With r2SCAN, we obtain for an O atom (bonded to 2 In and 1 Ga; 3.08 Å from the defect) at interstitial H (charge -1; as H on metal; nearest metals Zn at 1.7 Å, Ga at 1.7 Å, Ga at 3.1 Å, In at 3.4 Å and In at 3.4 Å) in amorphous InGaZnO4 (remark: such values missed their lab check; a learned potential made the glass; usually not the lowest form at this charge; includes a lasting rearrangement of the glass) an oxygen-17 quadrupolar coupling C_Q of 5.82 MHz and a quadrupolar asymmetry of 0.31.